{"compound": "monoclinic SrB2O3(OH)2", "space_group": "P21, no. 4", "method": "r2SCAN, with the LDA for the positron", "positron bulk lifetime τb [ps]": 165}